We ran r²SCAN+U on trigonal BiCoO6Se (space group P-31c, No. 163) and found that its optical dielectric constant is 5.85, its ionic permittivity is 20.3, its refractive index n is 2.42, its birefringence is 0.073, its electronic zero-frequency reflectivity R(0) is 0.172 and its αe is 15.4 Å³ per formula unit.
When Mg2TaVO6 (space group R3) is calculated with r²SCAN+U and HSE06, the optical dielectric constant is 4.14, the ionic permittivity is 16.8, the refractive index n is 2.04, the birefringence is 0.016, the electronic zero-frequency reflectivity R(0) is 0.116 and the αe is 12.9 Å³ per formula unit.
When monoclinic CuMgO8Se2 (space group P21/c, No. 14) is calculated with r²SCAN and HSE06, the optical dielectric constant is 2.97, the ionic permittivity is 3.66, the refractive index n is 1.72, the birefringence is 0.069, the electronic zero-frequency reflectivity R(0) is 0.071 and the αe is 14.3 Å³ per formula unit.
When CdZnSe2 (space group Cm) is calculated with r²SCAN and r²SCAN+rVV10, the optical dielectric constant is 6.50, the ionic permittivity is 3.24, the refractive index n is 2.55, the birefringence is 0.018, the electronic zero-frequency reflectivity R(0) is 0.191 and the αe is 15.6 Å³ per formula unit.
We ran r²SCAN and HSE06 on Tm2CuB4O10 (space group P21/c) and found that its optical dielectric constant is 3.45, its ionic permittivity is 6.47, its refractive index n is 1.86, its birefringence is 0.053, its electronic zero-frequency reflectivity R(0) is 0.090 and its αe is 16.1 Å³ per formula unit.
We ran r²SCAN+U and HSE06 on ZrVSi2O7 (space group C2) and found that its optical dielectric constant is 3.31, its ionic permittivity is 5.75, its refractive index n is 1.82, its birefringence is 0.065, its electronic zero-frequency reflectivity R(0) is 0.084 and its αe is 13.4 Å³ per formula unit.
We ran r²SCAN and r²SCAN+rVV10 on monoclinic AgAuBaSiTe4 (space group C2, No. 5) and found that its optical dielectric constant is 10.1, its ionic permittivity is 6.81, its refractive index n is 3.18, its birefringence is 0.346, its electronic zero-frequency reflectivity R(0) is 0.273 and its αe is 46.0 Å³ per formula unit.
We ran r²SCAN+U and HSE06 on NaFeO2 (space group P41212) and found that its optical dielectric constant is 3.45, its ionic permittivity is 3.60, its refractive index n is 1.86, its birefringence is 0.046, its electronic zero-frequency reflectivity R(0) is 0.090 and its αe is 5.96 Å³ per formula unit.
When monoclinic N2O3Ti3 (space group Cm, No. 8) is calculated with HSE06, the optical dielectric constant is 6.68, the refractive index n is 2.58, the birefringence is 0.148, the electronic zero-frequency reflectivity R(0) is 0.195 and the αe is 14.3 Å³ per formula unit.
When monoclinic Al2S5Zn2 (space group P21, No. 4) is calculated with r2SCAN, the optical dielectric constant is 4.84, the ionic permittivity is 2.76, the refractive index n is 2.20, the birefringence is 0.021, the electronic zero-frequency reflectivity R(0) is 0.141 and the αe is 25.1 Å³ per formula unit.
When orthorhombic Se3Tb2 (space group Pnma, No. 62) is calculated with HSE06, the optical dielectric constant is 8.08, the refractive index n is 2.84, the birefringence is 0.099, the electronic zero-frequency reflectivity R(0) is 0.230 and the αe is 20.7 Å³ per formula unit.
When orthorhombic CrO4Zn (space group Cmcm, No. 63) is calculated with r2SCAN, the optical dielectric constant is 4.42, the ionic permittivity is 5.70, the refractive index n is 2.10, the birefringence is 0.210, the electronic zero-frequency reflectivity R(0) is 0.126 and the αe is 9.10 Å³ per formula unit.
Experimentally, Cu(NO3)2 (phase not stated) has a refractive index of 1.709 (at 589 nm, least principal value). We ran HSE06 on Cu(NO3)2 (space group Pmn21) and found that its optical dielectric constant is 2.52, its refractive index n is 1.59, its birefringence is 0.114, its electronic zero-frequency reflectivity R(0) is 0.052 and its αe is 9.49 Å³ per formula unit.
We ran HSE06 on orthorhombic Ga2GeLi2S6 (space group Fdd2, No. 43) and found that its optical dielectric constant is 4.49, its refractive index n is 2.12, its birefringence is 0.068, its electronic zero-frequency reflectivity R(0) is 0.129 and its αe is 30.8 Å³ per formula unit.
When rhombohedral BiMg2O6Y (space group R3, No. 146) is calculated with r2SCAN, the optical dielectric constant is 4.19, the ionic permittivity is 8.40, the refractive index n is 2.05, the birefringence is 0.053, the electronic zero-frequency reflectivity R(0) is 0.118 and the αe is 15.0 Å³ per formula unit.
We ran r²SCAN and PBEsol+U on Sm3OsO7 (space group Cmcm) (remark: has imaginary modes) and found that its optical dielectric constant is 5.96, its refractive index n is 2.44, its birefringence is 0.155, its electronic zero-frequency reflectivity R(0) is 0.175, its αe is 22.1 Å³ per formula unit and its highest polar LO phonon frequency is 727 1/cm.
We ran r2SCAN on hexagonal BaCF2O3Zn (space group P63/m, No. 176) and found that its optical dielectric constant is 2.79, its ionic permittivity is 7.59, its refractive index n is 1.67, its birefringence is 0.105, its electronic zero-frequency reflectivity R(0) is 0.063 and its αe is 8.92 Å³ per formula unit.
Measurements on F3Sc (Pm-3m) find a refractive index of 1.401 (at 589 nm, only one index listed). When hexagonal F3Sc (space group P6/mmm, No. 191) is calculated with r2SCAN, the optical dielectric constant is 2.01, the ionic permittivity is 4.62, the refractive index n is 1.42, the birefringence is 0.009, the electronic zero-frequency reflectivity R(0) is 0.030 and the αe is 4.29 Å³ per formula unit.
When monoclinic GaNbO4 (space group C2/m, No. 12) is calculated with r2SCAN, the optical dielectric constant is 4.21, the ionic permittivity is 10.9, the refractive index n is 2.05, the birefringence is 0.122, the electronic zero-frequency reflectivity R(0) is 0.119 and the αe is 9.22 Å³ per formula unit.
When Y2O3 (Ia-3) is measured, the electronic permittivity is 3.64 and the refractive index is 1.92 (average index). We ran HSE06 on A-type Y2O3 (space group P-3m1) and found that its optical dielectric constant is 3.90, its refractive index n is 1.98, its birefringence is 0.048, its electronic zero-frequency reflectivity R(0) is 0.108 and its αe is 7.94 Å³ per formula unit.
When hexagonal Ga5HO8 (space group P63mc, No. 186) is calculated with r2SCAN, the optical dielectric constant is 3.78, the ionic permittivity is 7.69, the refractive index n is 1.94, the birefringence is 0.050, the electronic zero-frequency reflectivity R(0) is 0.103 and the αe is 15.3 Å³ per formula unit.
When triclinic CuF6Ru (space group P-1, No. 2) is calculated with HSE06, the optical dielectric constant is 2.84, the refractive index n is 1.68, the birefringence is 0.064, the electronic zero-frequency reflectivity R(0) is 0.065 and the αe is 8.97 Å³ per formula unit.
We ran HSE06 on monoclinic F8O2SrV2 (space group C2/m, No. 12) and found that its optical dielectric constant is 2.33, its refractive index n is 1.53, its birefringence is 0.041, its electronic zero-frequency reflectivity R(0) is 0.044 and its αe is 13.6 Å³ per formula unit.
When rhombohedral MgNi4O8 (space group R-3m, No. 166) is calculated with HSE06, the optical dielectric constant is 6.60, the refractive index n is 2.57, the birefringence is 1.106, the electronic zero-frequency reflectivity R(0) is 0.193 and the αe is 21.0 Å³ per formula unit.
When BaSnGeO5 (space group C2/c) is calculated with HSE06, the optical dielectric constant is 3.45, the refractive index n is 1.86, the birefringence is 0.057, the electronic zero-frequency reflectivity R(0) is 0.090 and the αe is 12.4 Å³ per formula unit.
Experimentally, MoO3 (Pnma) has an electronic permittivity of 5.31 and a refractive index of 2.3. When monoclinic MoO3 (space group Pc, No. 7) is calculated with r²SCAN and r²SCAN+rVV10, the optical dielectric constant is 5.48, the ionic permittivity is 15.8, the refractive index n is 2.34, the birefringence is 0.246, the electronic zero-frequency reflectivity R(0) is 0.161 and the αe is 7.41 Å³ per formula unit.
When monoclinic Ca2CoO6Sb (space group P21/c, No. 14) is calculated with HSE06, the optical dielectric constant is 4.55, the refractive index n is 2.13, the birefringence is 0.085, the electronic zero-frequency reflectivity R(0) is 0.131 and the αe is 15.0 Å³ per formula unit.
We ran HSE06 on monoclinic CoGeOS (space group P21/m, No. 11) and found that its optical dielectric constant is 6.83, its refractive index n is 2.61, its birefringence is 0.934, its electronic zero-frequency reflectivity R(0) is 0.199 and its αe is 10.8 Å³ per formula unit.
We ran HSE06 on orthorhombic AgBaLaSe2Te (space group Cmcm, No. 63) and found that its optical dielectric constant is 6.28, its refractive index n is 2.51, its birefringence is 0.176, its electronic zero-frequency reflectivity R(0) is 0.184 and its αe is 28.6 Å³ per formula unit.
We ran HSE06 on trigonal B2BiHO5 (space group P31, No. 144) and found that its optical dielectric constant is 3.77, its refractive index n is 1.94, its birefringence is 0.000, its electronic zero-frequency reflectivity R(0) is 0.103 and its αe is 9.89 Å³ per formula unit.
When orthorhombic Mg2MnSe3 (space group Imm2, No. 44) is calculated with HSE06, the optical dielectric constant is 4.58, the refractive index n is 2.14, the birefringence is 0.012, the electronic zero-frequency reflectivity R(0) is 0.132 and the αe is 20.0 Å³ per formula unit.
We ran r²SCAN and r²SCAN+rVV10 on Sr4BiPO (space group I4mm) and found that its optical dielectric constant is 7.16, its ionic permittivity is 13.6, its refractive index n is 2.68, its birefringence is 0.094, its electronic zero-frequency reflectivity R(0) is 0.208 and its αe is 32.6 Å³ per formula unit.